DFT results

trigonal Al5BN6 (P31m)
functional: r²SCAN
remark: without LO-TO splitting
ω_max(Γ): 823 cm⁻¹

TaOsRh2 (P4/mmm)
functional: HSE
remark: doubtful: differences from other cells or methods may come from unequal k-meshes, smearings or other settings; without LO-TO splitting
ω_max(Γ): 234 cm⁻¹

rhombohedral BAl6P6As (R3m)
functional: r²SCAN
remark: without LO-TO splitting
ω_max(Γ): 710 cm⁻¹

trigonal VTaNb (P3m1)
functional: PET-OMat-S (machine-learned potential)
remark: without LO-TO splitting
ω_max(Γ): 173 cm⁻¹

tetragonal ordered TiPtNiIn0.5Al0.5 (P-4m2), +1% uniaxial strain along [001]
functional: r²SCAN
remark: without LO-TO splitting
ω_max(Γ): 329 cm⁻¹

trigonal ordered Hg0.25Zn0.75S (P3m1)
functional: r²SCAN
remark: without LO-TO splitting
ω_max(Γ): 340 cm⁻¹

tetragonal Sc4HfNbCo6 (I4/mmm)
functional: SevenNet-0 (machine-learned potential)
remark: without LO-TO splitting
ω_max(Γ): 207 cm⁻¹

rhombohedral ordered Sr0.5Ca0.5BiO3 (R3), -1.5% biaxial strain in the (10-10) plane
functional: r²SCAN
remark: without LO-TO splitting
ω_max(Γ): 625 cm⁻¹

orthorhombic Rb2PdTeSe (Imm2)
functional: r²SCAN+D3(BJ)-ATM
remark: without LO-TO splitting
ω_max(Γ): 214 cm⁻¹

hexagonal Ti2Sn (P63/mmc)
functional: PET-OMat-S (machine-learned potential)
remark: without LO-TO splitting
ω_max(Γ): 273 cm⁻¹

monoclinic Cs2SrPb2Se4 (C2/m), -0.5% biaxial strain in the (001) plane
functional: GGA-PBEsol
remark: without LO-TO splitting
ω_max(Γ): 176 cm⁻¹

CaMgZn2Al (I-4m2), +1.5% biaxial strain in the (001) plane
functional: HSE
remark: without LO-TO splitting
ω_max(Γ): 258 cm⁻¹